Calculated properties

thermal MoSi₂ ALD on Si-terminated hexagonal MoSi₂(101̄1) using a MoI₄/SiH₃Cl pulse sequence, doses: 10 Pa for 2 s then 100 Pa for 10 s, with 5 s purges by a mean-field microkinetic model on optB88-vdW//rev-vdW-DF2 (worse than guessing on published processes) (remark: this model missed its lab check; growth from the precursor alone may be false; saturation is unsure, as dense layers rebuild the surface; unlimited, CVD-like growth from an endless supply of gas, off the film's composition, with solid MoI2 favoured) → net Mo growth per cycle at 200 °C 6.8 atoms/nm², net Si growth per cycle at 200 °C 0.23 atoms/nm², net Mo growth per cycle at 300 °C 550 atoms/nm², net Si growth per cycle at 300 °C 8.1 atoms/nm², net Mo growth per cycle at 400 °C 13000 atoms/nm², net Si growth per cycle at 400 °C 310 atoms/nm²